Calculations on AuPd₂Zr in I4/mmm with EAM (force field) yield an elastic constant C44 of 48.11 GPa, a Poisson's ratio (Hill) of 0.425, an isotropic aggregate VP of 4.010 km/s, an isotropic aggregate VS of 1.446 km/s and a Debye temperature from elastic constants of 187.4 K.

Calculations on FePtP in P4/nmm with SevenNet-l3i5 (machine-learned potential) yield an elastic constant C44 of 22.35 GPa, a Poisson's ratio (Hill) of 0.426, an isotropic aggregate VP of 4.954 km/s, an isotropic aggregate VS of 1.777 km/s and a Debye temperature from elastic constants of 256.6 K.